Relaxed structures from a DFT study of these cases:
- HfCl4 adsorbed on a full inhibitor layer of butanethiol (bound by BuSH → C4H9S* + ½ H2; 6.5 per nm²) on bare NiAl(110)
- the reaction [C4H9S]* + HfCl4 → Cl* + [C4H9S]HfCl3 at a full inhibitor layer of butanethiol (bound by BuSH → C4H9S* + ½ H2; 6.5 per nm²) on bare NiAl(110)
- the reaction HfCl4 → HfCl3* + Cl* at a full inhibitor layer of butanethiol (bound by BuSH → C4H9S* + ½ H2; 6.5 per nm²) on bare NiAl(110)
- HfCl4 adsorbed on a full inhibitor layer of butanethiol (bound by BuSH → C4H9S* + ½ H2; 6.5 per nm²), less one molecule per cell, on bare NiAl(110)
- the reaction HfCl4 → HfCl3* + Cl* at a full inhibitor layer of butanethiol (bound by BuSH → C4H9S* + ½ H2; 6.5 per nm²), less one molecule per cell, on bare NiAl(110)
- the reaction [C4H9S]* + HfCl4 → Cl* + [C4H9S]HfCl3 at a full inhibitor layer of butanethiol (bound by BuSH → C4H9S* + ½ H2; 6.5 per nm²), less one molecule per cell, on bare NiAl(110)

They can include metastable forms and reference structures, such as a clean host or a free molecule. Learned potentials proposed many of the starting structures, and made any amorphous part.

A slab (Al32C20H45Ni32S5), relaxed in r2SCAN+rVV10 with the first 32 atoms held:
134
Lattice="11.4299 0 0 -5.7149 8.0822 0 0 0 27.5" pbc="T T F"
Al 1.429 0 6
Al 4.286 0 6
Al 7.144 0 6
Al 10.001 0 6
Ni 0 2.021 6
Ni 2.857 2.021 6
Ni 5.715 2.021 6
Ni 8.572 2.021 6
Al -1.429 4.041 6
Al 1.429 4.041 6
Al 4.286 4.041 6
Al 7.144 4.041 6
Ni -2.857 6.062 6
Ni 0 6.062 6
Ni 2.857 6.062 6
Ni 5.715 6.062 6
Ni 0 0 8.021
Ni 2.857 0 8.021
Ni 5.715 0 8.021
Ni 8.572 0 8.021
Al -1.429 2.021 8.021
Al 1.429 2.021 8.021
Al 4.286 2.021 8.021
Al 7.144 2.021 8.021
Ni -2.857 4.041 8.021
Ni 0 4.041 8.021
Ni 2.858 4.041 8.021
Ni 5.715 4.041 8.021
Al -4.286 6.062 8.021
Al -1.429 6.062 8.021
Al 1.429 6.062 8.021
Al 4.286 6.062 8.021
Al 1.425 0.015 10.025
Al 7.178 0.029 9.969
Al 9.997 0.04 10.011
Ni -0.015 2.054 10.012
Al 1.427 4.041 10.018
Al 4.28 4.044 9.996
Ni 2.905 6.068 10.044
Al -1.436 8.078 10.017
Ni 2.883 2.026 10.063
Ni 5.694 2.024 10.105
Ni 8.579 2.064 10.08
Al -1.429 4.069 10.074
Al 7.131 4.067 10.051
Ni 5.699 6.049 10.08
Ni -2.892 6.068 10.13
Ni 0.009 6.081 10.061
Ni -0.022 0.052 11.924
Ni 0.094 8.015 11.872
Ni 8.574 0.03 11.988
Al 1.388 2.004 12.026
Ni 0.065 4.033 12.048
Ni 2.864 3.977 11.959
Ni 5.599 3.985 11.987
Al 1.513 6.035 11.98
Ni -2.863 8.038 11.989
Al -1.398 2.051 12.101
Al 7.163 2.149 12.058
Ni 8.537 4.072 12.057
Al -1.402 6.072 12.115
Al 4.287 6.219 12.132
Al 4.248 1.949 12.158
Al 7.053 6.138 12.169
S 7.103 0.437 13.618
S 4.164 4.42 13.696
S -0.02 5.305 13.906
S 3.692 0.46 14
S -3.396 5.097 14.009
H 1.77 1.716 14.721
H 6.56 3.33 14.759
H -4.23 8.079 14.769
H -1.388 3.662 14.921
C 2.211 0.768 15.039
H 1.981 6.761 15.079
C 7.001 4.204 15.24
H 2.888 3.236 15.316
C -0.692 4.385 15.343
C 1.849 7.829 15.256
C 3.835 3.757 15.411
H 8.53 0.19 15.502
H 6.205 4.908 15.477
H 4.614 3.016 15.595
H 0.998 3.118 15.629
H 9.985 1.719 15.85
H -1.259 5.136 15.894
H -0.149 7.625 15.995
C 0.338 3.738 16.235
C 6.505 0.013 16.304
H 8.361 2.929 16.309
H 2.979 5.524 16.279
H 6.304 1.089 16.356
C 2.533 0.732 16.531
H -0.082 0.86 16.52
C 7.764 3.824 16.499
C 3.768 4.803 16.507
H 4.695 5.382 16.551
H 3.546 1.107 16.713
H 0.953 4.516 16.693
H -4.186 6.917 16.678
C -0.878 1.562 16.77
H -2.97 4.621 16.769
H -2.457 6.818 16.894
H 1.865 1.422 17.055
C -3.334 7.424 17.147
C -0.323 2.874 17.316
H 6.097 2.833 17.437
H 9.893 1.072 17.492
H 1.404 6.499 17.599
C 6.847 3.587 17.691
C 1.218 7.576 17.671
H -1.123 3.45 17.792
H 2.482 3.768 17.898
C 3.502 4.162 17.874
H 6.298 4.509 17.897
H 4.152 3.293 18.003
H 2.177 8.03 17.951
H 0.402 2.661 18.109
H -0.748 7.304 18.522
C -3.547 7.474 18.654
H 5.659 0.815 18.829
H 8.122 2.208 18.778
C 0.18 7.832 18.752
C 7.599 3.153 18.941
H 3.075 6.006 18.946
H -4.498 7.963 18.885
C 3.712 5.125 19.037
H 4.747 5.475 19.078
H -3.57 6.475 19.096
H 8.345 3.899 19.228
H -2.759 8.042 19.154
H 0.524 7.495 19.732
H 6.923 3.018 19.789
H 3.487 4.644 19.991
